crystal & symmetry & system & theory & remark & result & observed \\
\hline
monoclinic C3H2F6O4S2 & P21, #4 & at 4 GPa & PBEsol+D3(BJ) & doubtful & electron band mass 4.57 m_e & - \\
SrPb3V2O8 & Amm2 & on the lattice of Ba3SrV2O8 & r2SCAN meta-GGA & - & DOS within ~0.4 eV of EF 0.261 states/eV per atom; spin polarisation of the electronic states near the Fermi level 99.28 %; maximum local spin moment 1.043 μ_B & - \\
monoclinic K4CdZnSn2 intermetallic & C2/m, #12 & C2/m order with 100% unlike pairs & r2SCAN meta-GGA & - & cell parameter a 8.433 Å; unit-cell edge length b 10.88 Å; c lattice constant 6.388 Å; ρ 3.240 g/cm^3; mean nearest-neighbor separation 3.172 Å & - \\
rhombohedral KBa2O6I & R-3, #148 & -0.8% uniaxial strain along [11-20] & HSE06 hybrid DFT & doubtful: the cells may differ in a second way, such as a distortion that only some of them made, so their differences needn't come from the stated change & c lattice constant 14.63 Å; shortest bond length from Ba to its first coordination sphere 2.695 Å; maximum first-shell Ba–neighbour separation r_max 3.373 Å; mean lateral strain ε_lat 0.438 % & - \\
rhombohedral BaPbSn2O6 (barium lead tin oxide) & R32, #155 & - & DFT (PBEsol) & - & hole conductivity effective mass (directional harmonic mean) 1.758 m_e & - \\
ramsdellite titania & - & +2.4% uniaxial strain along [001], other dimensions held & SCAN0 & - & calculated band gap 5.18 eV & unstrained TiO2 (anatase, I41/amd): band gap 3.2 eV (bulk) \\
monoclinic GeFBr & P21/m, #11 & - & HSE06 hybrid DFT & - & calculated smallest direct gap 3.383 eV; hole conductivity effective mass (directional harmonic mean) 0.524 m_e & - \\
orthorhombic C2Cl2FNS & P212121, #19 & +1.2% biaxial strain in the (001) plane & HSE06+D3 & - & electron band mass 2.89 m_e & - \\
trigonal PbSnZnSe3 (lead tin zinc selenide) & P3m1, #156 & - & HSE06 hybrid DFT & - & calculated band gap 1.15 eV & - \\
delafossite AgScO2 & R-3m & - & PBEsol+U & - & second-order elastic constant C13 90.61 GPa; second-order elastic constant C33 356.6 GPa; second-order elastic constant C44 12.97 GPa; ν_VRH 0.366 & - \\
Bi2GeO5 & Cmc21 & -2.4% uniaxial strain along [010] & DFT (PBEsol) & - & electron band mass 0.48 m_e & - \\
6R-TaSe2 & R3m & -0.5% uniaxial strain along [11-20] & rev-vdW-DF2 & - & DOS within ~0.2 eV of EF 0.625 states/eV per atom & - \\
orthorhombic HfZrMoTiO8 & P222, #16 & +1.6% uniaxial strain along [010] & HSE06 hybrid DFT & - & maximum local spin moment 1.225 μ_B; strain-induced change in total energy 2.416 meV/atom; σ_uniaxial (tensile > 0) 4.522 GPa & - \\
tetragonal MgCd2ZnTe4 (magnesium cadmium zinc telluride) & P-42m, #111 & - & DFT (PBEsol) & - & ρ 5.292 g/cm^3; mean nearest-neighbor separation 2.705 Å; cell parameter a 6.387 Å; c lattice constant 6.345 Å; average Te-site bond length (4 nearest neighbors) 2.761 Å & - \\
hexagonal Hf4NiGaN2 (hafnium nickel gallium nitride) & P-6m2, #187 & - & r2SCAN meta-GGA & - & DOS within ~0.2 eV of EF 0.597 states/eV per atom & - \\
hexagonal AuZn5 intermetallic & P-62m, #189 & - & TPSS & doubtful: it includes the strain energy of another functional's geometry & total energy with respect to the Cmmm structure -43.61 meV/atom & - \\